Simulation summary

An N atom (in C6H19GaN3; bonded to H, 2 C and Ga; donating an H bond to O) of reacted Ga(NMe2)3 (turned into C6H19GaN3 (with H from the slab, on O)) on α-cristobalite SiO2(101) surface with 4.9 single silanol groups per nm² (coverage 0.61 per nm²) was studied in PBEsol ΔSCF on r2SCAN+rVV10 geometries (remark: not checked against measurements; other products may be lower), where its core-level N 1s binding-energy shift (relative to N bonded to 2 C and Ga in gaseous Ga(NMe2)3) equals 2.70 eV.
An N atom (bonded to N) of intact adsorbed N2O on surface-hydroxylated m-HfO2(-111) (2.3 OH_t and 2.3 OH_br per nm²) (coverage 0.76 per nm²) was studied in PBEsol ΔSCF on r2SCAN+rVV10 geometries (remark: not checked against measurements; less sure, as electrons probably drifted into a level that the hole pulls down), where its N 1s binding energy shift relative to N bonded to N in gas-phase N2O equals -1.40 eV.
Within HSE06 ΔSCF on r2SCAN+rVV10 geometries, an N atom (in C6H18HfN3; bonded to 2 C and Hf) of the adsorbed product of the step Hf(NMe2)4 → Hf(NMe2)3* + NMe2* on pristine GaN (10-10) facet (coverage 1.01 per nm²) (remark: not checked against measurements; the product may have lower forms) is found to have a core-level shift (CLS) of N 1s referenced to the N atom with 2 C and one Hf as nearest neighbors in an isolated Hf(NMe2)4 molecule of 0.31 eV.
The vacancy–B complex (v_Al–B_Al) in w-aluminum nitride (charge -3, atom: N with 3 Al at 1.78 to 1.79 Å, 2.1 Å from the defect) was studied in HSE06 ΔSCF on r2SCAN geometries (remark: such values missed their lab check), where its N 1s core-level shift relative to the perfect crystal equals -3.10 eV.
An N atom (bonded to 2 C and Si, and to Si of the surface) of intact adsorbed SiMe3(NMe2) on clean β-Si3N4(0001) slab (coverage 0.67 per nm²) was studied in PBEsol ΔSCF on r2SCAN+rVV10 geometries (remark: not checked against measurements; the surface is metastable, as it has a lower form; at best metastable, as a reacted form is lower), where its binding-energy offset of the N 1s XPS peak from that of N bonded to 2 C and one Si in gas-phase N-(trimethylsilyl)dimethylamine equals 1.98 eV.
An N atom (bonded to H and 2 C) of intact adsorbed imidazole on Si(100)-(2×1), with one Cl on each dimer atom (coverage 0.85 per nm²) was studied in r2SCAN ΔSCF on r2SCAN+rVV10 geometries (remark: not checked against measurements; a bond of the surface opens; less sure, as electrons probably drifted into a level that the hole pulls down), where its core-level N 1s binding-energy shift (relative to N bonded to H and 2 C in gaseous imidazole) equals 0.71 eV and its final-state (screening) part of the N 1s shift (relative to N bonded to H and 2 C in gaseous imidazole) equals -1.86 eV.
An N atom (in C8H25MoN4; bonded to 2 C and Mo; N-C 1.45 Å, N-Mo 1.97 Å; one of 2 alike) of reacted Mo(NMe2)4 (turned into C8H25MoN4 (with H from the slab, on Ru)) on Ru(0001) with 1 ML of H in fcc sites (coverage 0.99 per nm²) was studied in r2SCAN ΔSCF on r2SCAN+rVV10 geometries (remark: not checked against measurements; other products may be lower), where its core-level N 1s binding-energy shift (relative to N bonded to 2 C and Mo in gaseous Mo(NMe2)4, after adding the adsorbate-free surface's work function) equals 0.19 eV, its initial-state part of the N 1s shift (relative to N bonded to 2 C and Mo in gaseous Mo(NMe2)4, after adding the adsorbate-free surface's work function) equals 2.34 eV and its final-state (screening) part of the N 1s shift (relative to N bonded to 2 C and Mo in gaseous Mo(NMe2)4, after adding the adsorbate-free surface's work function) equals -2.15 eV.